Calculated properties

Rb2KCrF6 in Fm-3m, (110) facet, 6.3-Å-thick slab; PBE; ionization energy 3.82 eV
ordered PtSSe0.5Te0.5 in P3m1, nanosheet, layer count 1; PBE (remark: doubtful); ionization energy 5.50 eV
B1 aluminum nitride, (110) facet, 15.7-Å-thick slab; LAK; ionization energy 4.70 eV; vs observed: AlN (P63mc): ionisation energy = 9.5 eV (air-exposed epitaxial film, unchanged after sputter and anneal, synchrotron ARUPS)
InGaAlAs3 in P3m1, (11-20) facet, 4.1-Å-thick slab; PBEsol; ionization energy 5.36 eV
tin(IV) fluoride in I4/mmm, nanosheet, 3 monolayers; LDA; ionization energy 10.98 eV
wurtzite ZnS in P63mc, (10-10) surface, 6.5 Å film; PBE; ionization energy 5.85 eV; vs observed: ZnS (phase not stated): ionisation energy = 7.5 eV
aluminum arsenide, (110) facet, 8.1-Å-thick slab; BLYP; ionization energy 5.15 eV; vs observed: AlAs (F-43m): ionisation energy = 6 eV
ordered Ga0.2Al0.8As in Imm2, (100) facet, 6.0-Å-thick slab; PBEsol; ionization energy 5.31 eV